First-principles data

Q: What does PBE+U give for B1 Ba3 O7 V1 (space group P6$_{3}$mc)?
A: The lattice constant a is 5.603 Å and the lattice constant c is 15.29 Å.

Q: What does DFT-PBEsol give for Ga1 In1 P2 (space group Cm) (+0.5% (001) biaxial strain)?
A: The lattice constant a is 13.33 Å, the lattice constant b is 4.010 Å, the lattice constant c is 11.30 Å, the density is 4.499 g/cm³, the mean distance to the nearest neighbour is 2.403 Å and the shortest distance from In to its first shell of neighbours is 2.511 Å.

Q: What does DFT-PBE give for a sheet of BiTaSe4 (+0.5% uniaxial strain in its plane, at right angles to a shortest lattice vector)?
A: The lattice constant a is 3.632 Å, the lattice constant b is 6.905 Å, the mean distance to the nearest neighbour is 2.640 Å, the height between the outermost atoms is 3.464 Å, the shortest distance from Ta to its first shell of neighbours is 2.508 Å and the longest distance from Ta to its first shell of neighbours is 2.675 Å.

Q: What does DFT-PBEsol give for Co5 Fe4 Pt1 (space group Cmmm) (+0.5% uniaxial deformation along [001])?
A: The lattice constant a is 2.785 Å, the lattice constant b is 4.125 Å, the lattice constant c is 20.03 Å, the density is 10.29 g/cm³, the mean distance to the nearest neighbour is 2.398 Å and the shortest distance from Fe to its first shell of neighbours is 2.370 Å.

Task: estimate the DFT-r2SCAN result for aluminum (space group Fm$\bar{3}$m) (P = 4 GPa).
Answer: lattice constant a 3.938 Å, density 2.935 g/cm³, mean distance to the nearest neighbour 2.784 Å, shortest distance from Al to its first shell of neighbours 2.784 Å, longest distance from Al to its first shell of neighbours 2.784 Å and change in volume -3.819 %
As measured, Al (Fm-3m) at ambient pressure has a = 4.05 Å. As measured, Al (fcc, Fm-3m) at ambient pressure has a density of 2.7 g/cm³.

Q: What does DFT-PBEsol give for Mg4Ga2O7 (space group P63/mmc) (at 8 GPa)?
A: The lattice constant a is 3.181 Å, the lattice constant c is 31.75 Å, the density is 4.160 g/cm³, the mean distance to the nearest neighbour is 1.925 Å, the shortest distance from Ga to its first shell of neighbours is 1.837 Å and the longest distance from Ga to its first shell of neighbours is 2.061 Å.

Q: What does rev-vdW-DF2 give for S6 Sn2 V1 (space group P$\bar{3}$m1) (P = 3 GPa)?
A: The lattice constant a is 3.532 Å, the lattice constant c is 16.38 Å, the density is 4.512 g/cm³, the mean distance to the nearest neighbour is 2.502 Å, the shortest distance from Sn to its first shell of neighbours is 2.545 Å and the longest distance from Sn to its first shell of neighbours is 2.546 Å.

Task: estimate the PBE+D3(BJ) result for Hf1 Se4 Sn1 (space group P$\bar{3}$m1).
Answer: lattice constant a 3.775 Å, lattice constant c 12.19 Å, density 6.771 g/cm³ and mean distance to the nearest neighbour 2.697 Å

Task: estimate the DFT-PBEsol result for Cl6 Cs1 Pb2 Rb1 (space group P4/mmm).
Answer: lattice constant a 5.610 Å, lattice constant c 11.23 Å, density 3.973 g/cm³ and mean distance to the nearest neighbour 3.033 Å

Task: estimate the DFT-PBE result for Mn6IrPd (space group P-6m2) (-1.6% uniaxial strain along [0001]).
Answer: lattice constant a 5.219 Å, lattice constant c 3.965 Å, density 11.15 g/cm³, mean distance to the nearest neighbour 2.427 Å, shortest distance from Ir to its first shell of neighbours 2.571 Å and longest distance from Ir to its first shell of neighbours 2.613 Å

Task: estimate the DFT-PBEsol result for an isolated sheet of lead monoxide.
Answer: lattice constant a 3.969 Å, mean distance to the nearest neighbour 2.318 Å, height between the outermost atoms 2.397 Å, shortest distance from Pb to its first shell of neighbours 2.318 Å and longest distance from Pb to its first shell of neighbours 2.318 Å

Task: estimate the DFT-PBEsol result for Si1 Sn1 (space group Cm).
Answer: lattice constant a 13.99 Å, lattice constant b 4.215 Å, lattice constant c 7.359 Å, density 4.564 g/cm³, mean distance to the nearest neighbour 2.509 Å and β of the conventional cell 100.1 °

Q: What does DFT-PBE give for Al1 Ga2 N4 Sc1 (space group R3m) (-0.8% (0001) biaxial strain)?
A: The lattice constant a is 3.019 Å, the lattice constant c is 29.66 Å, the density is 5.689 g/cm³, the mean distance to the nearest neighbour is 2.117 Å, the shortest distance from Al to its first shell of neighbours is 2.081 Å and the longest distance from Al to its first shell of neighbours is 2.084 Å.

Q: What does DFT-PBE give for As1 Ga2 In4 P5 (space group Pm)?
A: The lattice constant a is 5.847 Å, the lattice constant b is 4.124 Å, the lattice constant c is 12.42 Å, the density is 4.595 g/cm³, the mean distance to the nearest neighbour is 2.482 Å and the β of the conventional cell is 90.06 °.

Task: estimate the DFT-PBEsol result for B1 Co1 Ni1 (space group Fmmm) (-1.2% (100) biaxial strain).
Answer: lattice constant a 4.196 Å, lattice constant b 6.852 Å, lattice constant c 6.903 Å, density 8.597 g/cm³, mean distance to the nearest neighbour 2.092 Å and shortest distance from Ni to its first shell of neighbours 2.096 Å

Task: estimate the DFT-PBE result for MgFeO3 (space group R-3) (+1.5% biaxial strain in the (0001) plane).
Answer: lattice constant a 5.029 Å, lattice constant c 13.55 Å, density 4.303 g/cm³, mean distance to the nearest neighbour 1.934 Å, shortest distance from O to its first shell of neighbours 1.907 Å and longest distance from O to its first shell of neighbours 2.205 Å